DFT results

- monoclinic Li₂NiO₃ in C2/m, #12, point defect Cu_{Ni}, 1 out of 8: HSE lattice parameter a 4.827 Å, lattice constant b 8.380 Å, unit-cell edge length c 4.947 Å, average nearest-neighbor distance at the 6-coordinate dopant site 1.906 Å, ΔV_atom/V_atom 0.736 %